Simulation summary

BaMg5Au2 (space group Immm), (100) surface, 10.8 Å film
functional: DFT (PBEsol)
specific surface energy: 0.79 J/m²

CoCu5Al4 (space group C2/m)
functional: DFT (PBEsol)
wavenumber of the lowest-lying optical phonon at the Brillouin zone centre (negative if imaginary): 95.93 1/cm

Ni₂AuAgSn₄ (010) surface (space group C2/m, #12), 8.2 Å film
functional: hybrid DFT (HSE06)
calculated band-gap energy: 0.00 eV

Hf₆ZrC₃N₄ (space group C2/m, #12), neutral C vacancy defect (Vac_C) (site 1 of 2), 42-atom cell
functional: hybrid DFT (HSE06)
DOS within ~0.4 eV of E_F: 0.191 states/eV per atom